Computed values

SiGe3 [P-4m2], +1.2% biaxial strain in the (001) plane; GGA-PBE; energy relative to the unstrained cell: 2.536 meV/atom; mean in-plane stress, positive in tension: 1.467 GPa
silver chromium diselenide [R3m, No. 160], biaxial ε$_{∥}$ = +0.5%, (0001) plane; CHGNet 0.3.0 (machine-learned potential); energy relative to the unstrained cell: 0.080 meV/atom; mean in-plane stress, positive in tension: 0.108 GPa
Ni$_{5}$PtSi$_{3}$ [Amm2, No. 38], biaxial ε$_{∥}$ = +2.4%, (001) plane; PET-OMat-S (machine-learned potential) (remark: doubtful: it relaxed to a cell whose proportions differ from the given one's by over 8%); energy relative to the unstrained cell: 9.132 meV/atom; mean in-plane stress, positive in tension: 4.881 GPa
potassium tetrasilicate [P-1, No. 2], -1.6% [100] uniaxial strain; GGA-PBEsol; energy relative to the unstrained cell: 0.962 meV/atom; uniaxial stress, positive in tension: -0.930 GPa
CaHfAs2 [R-3m], +0.5% biaxial strain in the (0001) plane; MACE-MPA-0 (machine-learned potential); energy relative to the unstrained cell: 0.480 meV/atom; mean in-plane stress, positive in tension: 0.667 GPa
CCr$_{2}$Mo$_{2}$N$_{3}$ [P3m1, No. 156], biaxial ε$_{∥}$ = +1%, (10-10) plane; PET-OMat-S (machine-learned potential); energy relative to the unstrained cell: 4.270 meV/atom; mean in-plane stress, positive in tension: 6.985 GPa
SiGe [P-6m2], +0.8% uniaxial strain along [11-20]; GGA-PBE; energy relative to the unstrained cell: 0.624 meV/atom; uniaxial stress, positive in tension: 1.131 GPa
CHgK$_{4}$S [R3m, No. 160], biaxial ε$_{∥}$ = +1%, (0001) plane; GGA-PBEsol; energy relative to the unstrained cell: 0.164 meV/atom; mean in-plane stress, positive in tension: 0.414 GPa
Fe5Pt2Ni4Ag [Pmm2], +2.25% shear strain between [010] and [001]; MACE-MPA-0 (machine-learned potential); energy relative to the unstrained cell: 2.255 meV/atom; shear stress: 2.499 GPa
rocksalt magnesium telluride, biaxial ε$_{∥}$ = +1.5%, (001) plane; GGA-PBEsol; energy relative to the unstrained cell: 3.766 meV/atom; mean in-plane stress, positive in tension: 1.526 GPa
TaW3C2N2 [Pmm2], -1% biaxial strain in the (001) plane; MACE-MPA-0 (machine-learned potential); energy relative to the unstrained cell: 4.454 meV/atom; mean in-plane stress, positive in tension: -6.968 GPa
ScInN2 [P4/mmm], +1% uniaxial strain along [110], other dimensions held; LAK; energy relative to the unstrained cell: 0.811 meV/atom; uniaxial stress, positive in tension: 2.960 GPa
Pb$_{5}$Se$_{3}$Te$_{2}$ [C2/m, No. 12], biaxial ε$_{∥}$ = -0.5%, (001) plane; GGA-PBEsol; energy relative to the unstrained cell: 0.466 meV/atom; mean in-plane stress, positive in tension: -0.476 GPa
Hf3TiO8 [C222], +1% biaxial strain in the (001) plane; MACE-MPA-0+D3(BJ) (machine-learned potential); energy relative to the unstrained cell: 1.652 meV/atom; mean in-plane stress, positive in tension: 1.955 GPa
O$_{8}$Si$_{3}$Zr [Fmm2, No. 42], -1% [001] uniaxial strain; PET-MAD-S 1.6+D3(BJ) (machine-learned potential); energy relative to the unstrained cell: 0.353 meV/atom; uniaxial stress, positive in tension: -0.577 GPa
HfO$_{7}$Sr$_{3}$Ti [I4mm, No. 107], biaxial ε$_{∥}$ = -1.2%, (001) plane; GGA-PBEsol; energy relative to the unstrained cell: 4.250 meV/atom; mean in-plane stress, positive in tension: -4.074 GPa